First-principles data

[PW6B95-D3(BJ)//ωB97X-D3(BJ)] ligand-exchange pathway from HfI₄ + Al(C₂H₅)₃ to Hf(C₂H₅)I₃ + Al(C₂H₅)₂I in the gas phase (remark: not checked against measurements): reaction enthalpy ΔH_r (298 K) = 6.5 kJ/mol
[CCSD(T)//ωB97X-D3(BJ)] IrCl(CO)₃ + N₂O → IrOCl(CO)₃ + N₂ (O transfer, gas phase) (remark: the same calculation in ωB97M-V missed its lab check on transition metals' reaction enthalpies; a species has a lower, rearranged form): reaction enthalpy ΔH_r (298 K) = -26.5 kJ/mol
[r2SCAN-D4//ωB97X-D3(BJ)] ligand-exchange pathway from Ta(C₂H₅)F₄ + Zn(C₂H₅)₂ to Ta(C₂H₅)₂F₃ + Zn(C₂H₅)F in the gas phase (remark: not checked against measurements): reaction enthalpy ΔH_r (298 K) = 61.4 kJ/mol
[CCSD(T)//ωB97X-D3(BJ)] gas-phase ligand scrambling BHCl₂ + BH₃ → 2 BH₂Cl (remark: not checked against measurements): reaction enthalpy ΔH_r (298 K) = -10.0 kJ/mol
[PBE0-D3(BJ)//ωB97X-D3(BJ)] Ir(acac)(COD) + BCl₃ → Ir(COD)Cl + BCl₂OC(CH₃)(CHC(CH₃)(O)) (gas phase), acac: acetylacetonate, cod: 1,5-cyclooctadiene (remark: not checked against measurements): reaction enthalpy ΔH_r (298 K) = -33.0 kJ/mol
[ωB97M-V//ωB97X-D3(BJ)] homogeneous gas-phase protolytic reaction between Mo(NH₂)₃Cl and NH₃ producing Mo(NH₂)₄ and HCl (remark: this method missed its lab check on transition metals' reaction enthalpies): reaction enthalpy ΔH_r (298 K) = 85.2 kJ/mol, Gibbs free energy change for the reaction at 100 °C and 1 bar = 97.8 kJ/mol, Gibbs free energy change for the reaction at 200 °C and 1 bar = 101.1 kJ/mol, Gibbs free energy change for the reaction at 300 °C and 1 bar = 104.4 kJ/mol, Gibbs free energy change for the reaction at 400 °C and 1 bar = 107.6 kJ/mol
[PW6B95-D3(BJ)//ωB97X-D3(BJ)] gas-phase protolysis Cu(P(CH3)3)Cp + HCl → Cu(P(CH3)3)Cl + CpH (remark: the same calculation in ωB97M-V missed its lab check on transition metals' reaction enthalpies): reaction enthalpy ΔH_r (298 K) = -46.0 kJ/mol
[PBE0-D3(BJ)//ωB97X-D3(BJ)] gas-phase ligand exchange Ni(acac)2 + Al(CH3)3 → Ni(acac)(CH3) + Al(acac)(CH3)2, acac: acetylacetonate (remark: not checked against measurements; a ground state's spin is unsure): reaction enthalpy ΔH_r (298 K) = -69.1 kJ/mol